At the HSE06 level, a neutral Cu-on-La antisite in LaCu2GaSn (P4/nmm) (30-atom cell) shows a DOS within ~0.4 eV of EF of 0.350 states/eV per atom. At the r2SCAN level, bismuth substituting for titanium (site 1 of 2) in hexagonal barium metatitanate (No. 194) (1/6 substitution) shows a M_tot per cell of 1 Bohr magnetons and a highest spin magnetic moment among all atomic sites of 0.167 Bohr magnetons. At the PBEsol level, a (100) slab of tetragonal Ti₂Pt (No. 139) (t_film = 11.0 Å) shows a DOS within ~0.2 eV of EF of 0.923 states/eV per atom. At the r2SCAN level, a neutral In-on-Ga antisite (site 1 of 5) in a sheet of InGa5TeSe5 (36-atom cell) shows a height difference Δz between the highest and lowest atoms of 5.256 Å, an average outward breathing displacement of the defect's nearest neighbours of 0.153 Å and a maximum displacement of a host atom from its unrelaxed position of 0.180 Å.